Computed values

LAK on r2SCAN geometries run on amorphous indium gallium oxide with an atomic In:Ga ratio of 2:1, In atom (bonded to 6 O; 3.49 Å from the defect) at interstitial H (charge -1; as a hydroxyl; nearest metals Ga at 2.4 Å, In at 2.5 Å, Ga at 2.6 Å, In at 2.6 Å and In at 2.7 Å) (remark: such values missed their lab check, which had only other elements; a learned potential made the glass; metals trap two of the electrons, and in HSE06 such forms are almost never as stable as charge +1) finished: ¹¹⁵In C_Q = -224 MHz